compound; case; theory; remark; coverage-induced change in adsorption energy from the clean surface (positive if weaker) [eV]
HCO(ads) on Ir(211) with an initial EtCp coverage of 1.6 per nm²; surface cell area 1.82 nm²; rev-vdW-DF2; "this method missed its lab check on clean surfaces; the clean surface's cell may differ in width"; 0.00
CH3CH2I(ads) on Ru(0001) at a preadsorbed p-cymene coverage of 0.6 nm⁻²; 1.59 nm² cell, cymene: p-cymene; optB88-vdW//rev-vdW-DF2; "the same calculation in rev-vdW-DF2 missed its lab check on clean surfaces; the clean surface's cell may differ in width"; 0.06
Rh(hfac)(CO)2 adsorbed on Rh(211) precovered with 5.6 O per nm²; 1.78 nm² cell, hfac: hexafluoroacetylacetonate; RPBE//rev-vdW-DF2; "the same calculation in rev-vdW-DF2 missed its lab check on clean surfaces; it binds differently on the clean surface"; 1.64
AlCl3 adsorbed on Al-terminated θ-CuAl2(001) precovered with 2.2 Me-amd per nm²; 1.83 nm² cell, Me-amd: N,N'-dimethylacetamidinate; RPBE//rev-vdW-DF2; "the same calculation in rev-vdW-DF2 missed its lab check on clean surfaces; the layer has a lower arrangement that the search missed; the clean surface's cell may differ in width"; 0.42
SiHCl3 adsorbed on Ni/Si-terminated NiSi(111) precovered with 1.3 iPr-amd per nm²; 1.54 nm² cell, iPr-amd: N,N'-diisopropylacetamidinate; rev-vdW-DF2; "this method missed its lab check on clean surfaces; the clean surface's cell may differ in width"; -0.07